DFT results

Compound  System  Functional  Remark  O K-edge XANES peak height (absolute cross section, peak 1 of 4) [Mb]  σ_abs at O K-edge peak 2 of 4 [Mb]  O K-edge XANES peak cross-section (peak 3 of 4) [Mb]  Absolute height of the 4th of 4 oxygen K-edge XAS peaks [Mb]
InGaZnO₄ with an amorphous structure  O atom (neighbours Zn at 1.87 Å (which has 4 O), Zn at 1.97 Å (5 O), In at 2.04 Å (6 O)), defect-free, melt-quenched sample 7, broadened by 1 eV, energy scale aligned to the experimental peak of ZnO  LAK with a full core hole on r2SCAN geometries  not checked against measurements; a learned potential made the glass  0.72  0.84  0.86  0.41